With r2SCAN, we obtain for TiMnFeGe [F-43m, #216] an absorption of a small sphere in water (400 to 700 nm) of 12 μm²/μm³ and an absorption of a small sphere in water (700 to 1350 nm) of 4.2 μm²/μm³.

With r2SCAN, we obtain for SrCu6As4 [I4/mmm, #139] an absorption of a small sphere in water (400 to 700 nm) of 18 μm²/μm³ and an absorption of a small sphere in water (700 to 1350 nm) of 10 μm²/μm³.

Calculations on Mg8Ir2Ag [C2/m, #12] with r2SCAN yield an absorption of a small sphere in water (400 to 700 nm) of 17 μm²/μm³ and an absorption of a small sphere in water (700 to 1350 nm) of 5.0 μm²/μm³.

Calculations on Yb3Ge8 [P-1] with r2SCAN yield an absorption of a small sphere in water (400 to 700 nm) of 9.7 μm²/μm³ and an absorption of a small sphere in water (700 to 1350 nm) of 4.7 μm²/μm³.

Calculations on MgHf2Pd9 [P4/mmm, #123] with r2SCAN yield an absorption of a small sphere in water (400 to 700 nm) of 8.9 μm²/μm³ and an absorption of a small sphere in water (700 to 1350 nm) of 3.7 μm²/μm³.

With r2SCAN, we obtain for Tb2Ni3B6 [Cmmm, #65] an absorption of a small sphere in water (400 to 700 nm) of 19 μm²/μm³ and an absorption of a small sphere in water (700 to 1350 nm) of 4.7 μm²/μm³.

With r2SCAN, we obtain for LaMo2B6 [Immm, #71] an absorption of a small sphere in water (400 to 700 nm) of 18 μm²/μm³ and an absorption of a small sphere in water (700 to 1350 nm) of 5.0 μm²/μm³.

Calculations on SrAg4Au2 [Cmmm] with r2SCAN yield an absorption of a small sphere in water (400 to 700 nm) of 40 μm²/μm³ and an absorption of a small sphere in water (700 to 1350 nm) of 5.2 μm²/μm³.

With r2SCAN, we obtain for Sr3Pt3Zn2 [Cmcm, #63] an absorption of a small sphere in water (400 to 700 nm) of 22 μm²/μm³ and an absorption of a small sphere in water (700 to 1350 nm) of 7.2 μm²/μm³.

Calculations on Sr2ZnSi3 [Fmmm, #69] with r2SCAN yield an absorption of a small sphere in water (400 to 700 nm) of 11 μm²/μm³ and an absorption of a small sphere in water (700 to 1350 nm) of 11 μm²/μm³.

Calculations on LaMgZn11 [C2/m] with r2SCAN yield an absorption of a small sphere in water (400 to 700 nm) of 9.4 μm²/μm³ and an absorption of a small sphere in water (700 to 1350 nm) of 2.9 μm²/μm³.

With r2SCAN, we obtain for Ta3Mo8 [C2/m, #12] an absorption of a small sphere in water (400 to 700 nm) of 10 μm²/μm³ and an absorption of a small sphere in water (700 to 1350 nm) of 3.8 μm²/μm³.